First-principles data

When CaMg7B2 (P3m1) (wavelength: 633, thickness: 10) is calculated with PBEsol, for the best-conducting or the mean polarisation, the lowest plasmon energy (best-conducting or mean polarization) is 7.09 eV. We ran r²SCAN, for the best-conducting or the mean polarisation on Ta3N4 (Amm2, orthorhombic) and found that its lowest plasmon energy (best-conducting or mean polarization) is 1.18 eV. When Sr2TiNbO5S (P4mm) is calculated with r²SCAN, for the best-conducting or the mean polarisation, the lowest plasmon energy (best-conducting or mean polarization) is 1.49 eV. We ran r²SCAN, for the best-conducting or the mean polarisation on LiCuAl2 (P4/mmm, tetragonal) and found that its lowest plasmon energy (best-conducting or mean polarization) is 15.81 eV. We ran r²SCAN, for the best-conducting or the mean polarisation on 1T-tantalum(IV) sulfide (wavelength: 1550, thickness: 10) (remark: above a zero of ε1 at 2.75 eV that is too damped to count) and found that its lowest plasmon energy (best-conducting or mean polarization) is 21.73 eV. We ran r²SCAN, for the best-conducting or the mean polarisation on BaAl3Ge (I4mm, tetragonal) (wavelength: 200, thickness: 10) and found that its lowest plasmon energy (best-conducting or mean polarization) is 12.44 eV. When HfRe2Si (Fm-3m, cubic) is calculated with r²SCAN, for the best-conducting or the mean polarisation, the lowest plasmon energy (best-conducting or mean polarization) is 23.14 eV. We ran PBEsol, for the best-conducting or the mean polarisation on YNiSi (P-6m2, hexagonal) (wavelength: 633, thickness: 10) (remark: above a zero of ε1 at 2.84 eV that is too damped to count) and found that its lowest plasmon energy (best-conducting or mean polarization) is 7.54 eV. When Zr6RhTe2 (P-62m, hexagonal) is calculated with r²SCAN, for the best-conducting or the mean polarisation, the lowest plasmon energy (best-conducting or mean polarization) is 17.67 eV. We ran r²SCAN, for the best-conducting or the mean polarisation on Nb2B3 (Cmcm, orthorhombic) and found that its lowest plasmon energy (best-conducting or mean polarization) is 23.54 eV. When MnIrGa (I-4m2, tetragonal) is calculated with r²SCAN, for the best-conducting or the mean polarisation (remark: above a zero of ε1 at 0.39 eV that is too damped to count), the lowest plasmon energy (best-conducting or mean polarization) is 16.07 eV. We ran PBEsol, for the best-conducting or the mean polarisation on AcBiTe (I4/mmm, tetragonal) (wavelength: 555, thickness: 200) (remark: above a zero of ε1 at 1.86 eV that is too damped to count) and found that its lowest plasmon energy (best-conducting or mean polarization) is 12.50 eV. When Ba3N4 (C2) (wavelength: 633, thickness: 10) is calculated with r²SCAN, for the best-conducting or the mean polarisation, the lowest plasmon energy (best-conducting or mean polarization) is 3.18 eV. When BaMg2In2 (I4/mmm) (wavelength: 300, thickness: 10) is calculated with PBEsol, for the best-conducting or the mean polarisation, the lowest plasmon energy (best-conducting or mean polarization) is 9.86 eV. When SrCu2GeSb (P4/nmm, tetragonal) (wavelength: 532, thickness: 10) is calculated with PBEsol, for the best-conducting or the mean polarisation (remark: above a zero of ε1 at 2.04 eV that is too damped to count), the lowest plasmon energy (best-conducting or mean polarization) is 13.75 eV. When Pd5HgIn4 (R-3m, rhombohedral) (wavelength: 800, thickness: 10) is calculated with PBEsol, for the best-conducting or the mean polarisation, the lowest plasmon energy (best-conducting or mean polarization) is 11.02 eV.